When C₁₃H₁₆FNO in P2₁ is calculated with r2SCAN+rVV10, the nearest-neighbour bond length d(H–N) is 1.02 Å, the nearest-neighbour bond length d(C–H) is 1.08 Å, the nearest-neighbour bond length d(C–O) is 1.24 Å, the nearest-neighbour bond length d(C–F) is 1.35 Å and the closest C–C contact distance is 1.38 Å.
We ran r2SCAN+rVV10 on Y4CuTeSe2 in P2/m and found that its nearest-neighbour bond length d(Y–Cu) is 2.84 Å, its nearest-neighbour bond length d(Y–Se) is 2.84 Å and its nearest-neighbour bond length d(Y–Te) is 3.00 Å.
When Sr2ZrTe4 in Pbam is calculated with r2SCAN+rVV10, the nearest-neighbour bond length d(Zr–Te) is 2.88 Å and the nearest-neighbour bond length d(Sr–Te) is 3.24 Å.
We ran r2SCAN+rVV10 on TlInICl in R3m and found that its nearest-neighbour bond length d(In–Cl) is 3.17 Å, its nearest-neighbour bond length d(Tl–Cl) is 3.21 Å and its nearest-neighbour bond length d(In–I) is 3.41 Å.
When Ag₂SnSe₃ in Cmc2₁ is calculated with r2SCAN+rVV10, the nearest-neighbour bond length d(Sn–Se) is 2.50 Å and the nearest-neighbour bond length d(Ag–Se) is 2.61 Å.
We ran r2SCAN on Ta₃Nb₂Ir in Cmmm and found that its nearest-neighbour bond length d(Ta–Ir) is 2.80 Å and its nearest-neighbour bond length d(Ta–Nb) is 2.80 Å.
When VPdPt in Cmcm is calculated with r2SCAN, the nearest-neighbour bond length d(V–Pt) is 2.68 Å and the nearest-neighbour bond length d(V–Pd) is 2.72 Å.
When SrAu₂Ge₂ in I4/mmm is calculated with r2SCAN, the closest Ge–Ge contact distance is 2.51 Å, the nearest-neighbour bond length d(Au–Ge) is 2.64 Å and the nearest-neighbour bond length d(Sr–Au) is 3.45 Å.
We ran r2SCAN+rVV10 on KInGe₂Cl₈ in P1̄ and found that its nearest-neighbour bond length d(Ge–Cl) is 2.27 Å, its nearest-neighbour bond length d(In–Cl) is 2.42 Å and its nearest-neighbour bond length d(K–Cl) is 3.08 Å.
When Pd₃Pt₄Ge in I4/mmm is calculated with r2SCAN, the nearest-neighbour bond length d(Pd–Pt) is 2.71 Å and the nearest-neighbour bond length d(Pt–Ge) is 2.71 Å.
We ran r2SCAN on CrFe₂Rh in Pmm2 and found that its nearest-neighbour bond length d(Cr–Fe) is 2.56 Å, its closest Fe–Fe contact distance is 2.57 Å and its nearest-neighbour bond length d(Fe–Rh) is 2.59 Å.
We ran r2SCAN on Ag9In2Ga in P4/mmm and found that its closest Ag–Ag contact distance is 2.88 Å, its nearest-neighbour bond length d(Ag–Ga) is 2.88 Å and its nearest-neighbour bond length d(Ag–In) is 2.92 Å.
We ran r2SCAN on Li₂ErSbS₄ in P2/m and found that its nearest-neighbour bond length d(Li–S) is 2.70 Å, its nearest-neighbour bond length d(Er–S) is 2.71 Å and its nearest-neighbour bond length d(Sb–S) is 2.73 Å.
We ran r2SCAN on BaCa2Zn in Cmcm and found that its nearest-neighbour bond length d(Ca–Zn) is 3.17 Å and its nearest-neighbour bond length d(Ba–Zn) is 3.52 Å.
We ran r2SCAN on LaCuAl₄Ge₂ in R3̄m and found that its nearest-neighbour bond length d(Cu–Al) is 2.45 Å, its nearest-neighbour bond length d(Al–Ge) is 2.57 Å and its nearest-neighbour bond length d(La–Ge) is 3.08 Å.
We ran r2SCAN on YScCr₂B₈ in P2/m and found that its closest B–B contact distance is 1.70 Å, its nearest-neighbour bond length d(Cr–B) is 2.24 Å, its nearest-neighbour bond length d(Sc–B) is 2.55 Å and its nearest-neighbour bond length d(Y–B) is 2.59 Å.
We ran r2SCAN on Zr₅B₆ in Cmmm and found that its closest B–B contact distance is 1.85 Å and its nearest-neighbour bond length d(Zr–B) is 2.52 Å.
When Sc₂Ir₅InSi₂ in P4/mbm is calculated with r2SCAN, the nearest-neighbour bond length d(Ir–Si) is 2.38 Å, the nearest-neighbour bond length d(Sc–Si) is 2.70 Å and the nearest-neighbour bond length d(Ir–In) is 2.76 Å.
When SrGe₂Br₆ in P2₁/c is calculated with r2SCAN+rVV10, the nearest-neighbour bond length d(Ge–Br) is 2.58 Å and the nearest-neighbour bond length d(Sr–Br) is 3.02 Å.
When Cd₃In₂Cl₈ in C2/m is calculated with r2SCAN+rVV10, the nearest-neighbour bond length d(Cd–Cl) is 2.60 Å and the nearest-neighbour bond length d(In–Cl) is 2.99 Å.
When La₆RuRh₂Pt in R3 is calculated with r2SCAN, the nearest-neighbour bond length d(La–Ru) is 2.83 Å, the nearest-neighbour bond length d(La–Rh) is 2.89 Å and the nearest-neighbour bond length d(La–Pt) is 2.96 Å.
We ran r2SCAN+rVV10 on LiInPaSe₃ in P2₁/m and found that its nearest-neighbour bond length d(Li–Se) is 2.54 Å, its nearest-neighbour bond length d(Pa–Se) is 2.78 Å and its nearest-neighbour bond length d(In–Se) is 3.30 Å.
When Ca₄Ni₃C₄N in C2/m is calculated with r2SCAN, the closest C–C contact distance is 1.30 Å, the nearest-neighbour bond length d(Ni–C) is 1.78 Å, the nearest-neighbour bond length d(Ni–N) is 1.81 Å, the nearest-neighbour bond length d(Ca–N) is 2.49 Å and the nearest-neighbour bond length d(Ca–C) is 2.55 Å.
We ran r2SCAN+rVV10 on K2SrCeTe4 in P2/m and found that its nearest-neighbour bond length d(Ce–Te) is 3.07 Å, its nearest-neighbour bond length d(Sr–Te) is 3.29 Å and its nearest-neighbour bond length d(K–Te) is 3.43 Å.
When orthorhombic MnNiGe in Pnma is calculated with r2SCAN, the nearest-neighbour bond length d(Ni–Ge) is 2.33 Å and the nearest-neighbour bond length d(Mn–Ge) is 2.56 Å.
When C₁₅H₁₂Br₂N₂ in P1̄ is calculated with r2SCAN+rVV10, the nearest-neighbour bond length d(C–H) is 1.08 Å, the closest C–C contact distance is 1.38 Å, the nearest-neighbour bond length d(C–N) is 1.42 Å and the nearest-neighbour bond length d(C–Br) is 1.90 Å.
We ran r2SCAN+rVV10 on C4H12Cl4FeN in Pma2 and found that its nearest-neighbour bond length d(H–C) is 1.09 Å, its nearest-neighbour bond length d(N–C) is 1.49 Å and its nearest-neighbour bond length d(Fe–Cl) is 2.19 Å.
We ran r2SCAN on KBi2SbO6 in R3 and found that its nearest-neighbour bond length d(Sb–O) is 1.98 Å, its nearest-neighbour bond length d(Bi–O) is 2.31 Å and its nearest-neighbour bond length d(K–O) is 2.55 Å.
We ran r2SCAN on CaAg₄Al₆ in P6̄m2 and found that its nearest-neighbour bond length d(Ag–Al) is 2.61 Å and its nearest-neighbour bond length d(Ca–Ag) is 3.34 Å.
When LaMnGa₄ in Pmma is calculated with r2SCAN, the nearest-neighbour bond length d(Mn–Ga) is 2.40 Å and the nearest-neighbour bond length d(La–Mn) is 3.09 Å.
We ran r2SCAN on Zr6Ge2B in P-62m and found that its nearest-neighbour bond length d(Zr–B) is 2.53 Å and its nearest-neighbour bond length d(Zr–Ge) is 2.88 Å.
When Pd₃In₇ in Im3̄m is calculated with r2SCAN, the nearest-neighbour bond length d(Pd–In) is 2.78 Å.